First-principles data

| formula | space group | case | theory | remark | result |
|---|---|---|---|---|---|
| hexagonal lanthanum(III) oxide | - | Rh_La | DFT (r2SCAN) | the spin is unsure | number of unpaired spins in charge state +5 3; number of unpaired spins in charge state +3 3; number of unpaired spins in charge state +2 2; number of unpaired spins in charge state +1 3; number of unpaired spins in charge state 0 2; number of unpaired spins in charge state -1 1 |
| GeSi3 | P-4m2, No. 115 | In_Si, an ordered alloy, on the 2g site with 2 Si + 2 Ge neighbours at a mean 2.38 Å | DFT (r2SCAN) | - | number of unpaired spins in charge state 0 1; number of unpaired spins in charge state -1 0.0; In site-projected magnetic moment inside the PAW augmentation sphere, defect charge 0 0.06 Bohr magnetons |
| ferroelectric orthorhombic zirconium oxide | - | Au_i | DFT (r2SCAN) | the spin is unsure; a lower state may be missing | number of unpaired spins in charge state +4 1; number of unpaired spins in charge state +3 0.0; number of unpaired spins in charge state +1 0.0; Au site-projected magnetic moment inside the PAW augmentation sphere, defect charge +4 0.27 Bohr magnetons |
| 2H-molybdenum(IV) sulfide | - | Pd_Mo | r²SCAN+rVV10 | the spin is unsure | number of unpaired spins in charge state +1 1; Pd site-projected magnetic moment inside the PAW augmentation sphere, defect charge +1 0.05 Bohr magnetons |
| zinc-blende GeSi | F-43m | Au on Si's site | DFT (r2SCAN) | the spin is unsure | number of unpaired spins in charge state 0 1; number of unpaired spins in charge state -1 0.0; Au site-projected magnetic moment inside the PAW augmentation sphere, defect charge 0 0.13 Bohr magnetons |
| hafnium zirconate | P21, No. 4 | F_i, an ordered alloy | DFT (r2SCAN) | the spin is unsure; a lower state may be missing | number of unpaired spins in charge state -1 0.0 |
| elemental silicon | - | Sr_Si | DFT (r2SCAN) | - | number of unpaired spins in charge state +2 0.0; number of unpaired spins in charge state +1 1; number of unpaired spins in charge state 0 0.0; number of unpaired spins in charge state -1 1; Sr site-projected magnetic moment inside the PAW augmentation sphere, defect charge +1 0.07 Bohr magnetons; Sr site-projected magnetic moment inside the PAW augmentation sphere, defect charge -1 0.01 Bohr magnetons |
| Al7BN8 | Cm, No. 8 | As_i, an ordered alloy | DFT (r2SCAN) | the spin is unsure; a lower state may be missing | number of unpaired spins in charge state -3 0.0; As site-projected magnetic moment inside the PAW augmentation sphere, defect charge +2 0.21 Bohr magnetons; As site-projected magnetic moment inside the PAW augmentation sphere, defect charge 0 0.32 Bohr magnetons; As site-projected magnetic moment inside the PAW augmentation sphere, defect charge -2 0.03 Bohr magnetons |
| 2H-WSe2 | P63/mmc | interstitial Co | r²SCAN+rVV10 | a lower state may be missing | number of unpaired spins in charge state +1 2; number of unpaired spins in charge state 0 1; number of unpaired spins in charge state -1 0.0; Co site-projected magnetic moment inside the PAW augmentation sphere, defect charge +1 1.66 Bohr magnetons; Co site-projected magnetic moment inside the PAW augmentation sphere, defect charge 0 0.91 Bohr magnetons |
| BN | F-43m | interstitial Mo | DFT (r2SCAN) | the spin is unsure; a lower state may be missing | number of unpaired spins in charge state +3 1; number of unpaired spins in charge state +2 0.0; number of unpaired spins in charge state +1 1; number of unpaired spins in charge state 0 0.0; number of unpaired spins in charge state -2 0.0; Mo site-projected magnetic moment inside the PAW augmentation sphere, defect charge +3 0.86 Bohr magnetons |
| rhombohedral barium titanium oxide | - | Cu_Ti | DFT (r2SCAN) | the spin is unsure | number of unpaired spins in charge state -1 2; number of unpaired spins in charge state -2 1; number of unpaired spins in charge state -3 0.0; Cu site-projected magnetic moment inside the PAW augmentation sphere, defect charge -1 0.92 Bohr magnetons; Cu site-projected magnetic moment inside the PAW augmentation sphere, defect charge -2 0.67 Bohr magnetons |
| sinoite (disilicon dinitride oxide) | - | Se_O | DFT (r2SCAN) | - | number of unpaired spins in charge state +1 1; number of unpaired spins in charge state 0 0.0; Se site-projected magnetic moment inside the PAW augmentation sphere, defect charge +1 0.44 Bohr magnetons |